crystal	space group	case	theory	result
ZrNb2C2	R-3m	(0001) surface	the study of adsorption in HSE06+D4 (starting from r2SCAN's structures)	adsorption energy of O by HSE06+D4 -2.442 eV
ZnGaON	Pmc21	-	DFT-HSE06	calculated band gap 1.79 eV